Calculated properties

With ωB97M-V//ωB97X-D3(BJ), we obtain for the gas-phase silylation Al(CH3CH(CH3)O)(CH3)2 + SiH4 → Al(SiH3)(CH3)2 + CH3CH(CH3)OH (remark: not checked against measurements; the saddle lies below the separated products) an activation enthalpy at 298 K relative to the separated reactants on the singlet surface of 123.2 kJ/mol.